{"formula": "Li3NiMn2O6", "sg": "C2", "xc": "r²SCAN+U", "D_calc [g/cm3]": 4.59}
{"formula": "InKSc2Se4", "sg": "P2/m", "xc": "r²SCAN+rVV10", "D_calc [g/cm3]": 4.59, "energy above the lowest-energy combination of other phases [meV atom⁻¹]": 15, "cohesive energy per atom [eV atom⁻¹]": 4.48}
{"formula": "F2O4SbTa", "sg": "Ima2", "xc": "DFT (r2SCAN)", "D_calc [g/cm3]": 4.68, "cohesive energy per atom [eV atom⁻¹]": 5.42}
{"formula": "Cl2OZr", "sg": "P63/mmc", "xc": "r²SCAN+rVV10", "D_calc [g/cm3]": 3.97, "energy above the lowest-energy combination of other phases [meV atom⁻¹]": 90, "cohesive energy per atom [eV atom⁻¹]": 5.55}
{"formula": "CsLuO2", "sg": "P4/nmm", "xc": "DFT-PBE", "D_calc [g/cm3]": 6.50, "energy above the lowest-energy combination of other phases [meV atom⁻¹]": 8, "cohesive energy per atom [eV atom⁻¹]": 5.37, "experiment": "CsLuO2 (phase not stated): density = 7.8 g/cm³"}
{"formula": "BiFe2GdO6", "sg": "Pmn21", "xc": "DFT (r2SCAN)", "D_calc [g/cm3]": 8.13, "cohesive energy per atom [eV atom⁻¹]": 5.37}
{"formula": "Ni2Sc4SiTi", "sg": "Ima2", "xc": "DFT-PBE", "D_calc [g/cm3]": 4.25, "energy above the lowest-energy combination of other phases [meV atom⁻¹]": 72, "cohesive energy per atom [eV atom⁻¹]": 4.94, "D(E_F) [per eV per atom]": 1.07}
{"formula": "AcO4Pa", "sg": "C2/m", "xc": "DFT (r2SCAN)", "D_calc [g/cm3]": 9.68, "cohesive energy per atom [eV atom⁻¹]": 7.43}
{"formula": "Cu3O4", "sg": "P21/c", "xc": "hybrid DFT (HSE06)", "D_calc [g/cm3]": 5.85}
{"formula": "F9PaXe", "sg": "P1", "xc": "r²SCAN+D4", "D_calc [g/cm3]": 5.18}
{"formula": "BaOs4Sb12 skutterudite", "xc": "DFT (r2SCAN)", "D_calc [g/cm3]": 9.43, "energy above the lowest-energy combination of other phases [meV atom⁻¹]": -26, "cohesive energy per atom [eV atom⁻¹]": 4.06, "D(E_F) [per eV per atom]": 0.75}
{"formula": "CuI2K5O2", "sg": "Pbam", "xc": "DFT (r2SCAN)", "D_calc [g/cm3]": 3.33, "energy above the lowest-energy combination of other phases [meV atom⁻¹]": -10, "cohesive energy per atom [eV atom⁻¹]": 3.04}
{"formula": "FeBO3", "sg": "P-31c", "xc": "DFT (r2SCAN)", "D_calc [g/cm3]": 4.23, "energy above the lowest-energy combination of other phases [meV atom⁻¹]": 29, "cohesive energy per atom [eV atom⁻¹]": 5.96, "experiment": "FeBO3 (trigonal, R-3c): density = 4.28 g/cm³ (298 K, X-ray density)"}
{"formula": "Ni8O9", "sg": "Immm", "xc": "r²SCAN+U", "D_calc [g/cm3]": 6.32, "D(E_F) [per eV per atom]": 0.257}
{"formula": "magnesium antimonide (Mg3Sb2)", "sg": "P-4m2", "xc": "BEEF-vdW", "D_calc [g/cm3]": 3.46, "experiment": "Mg3Sb2 (P-3m1): density = 4.09 g/cm³"}
{"formula": "GaIn3P4", "sg": "Pmn21", "xc": "DFT (r2SCAN)", "D_calc [g/cm3]": 4.60, "energy above the lowest-energy combination of other phases [meV atom⁻¹]": 14, "cohesive energy per atom [eV atom⁻¹]": 3.35}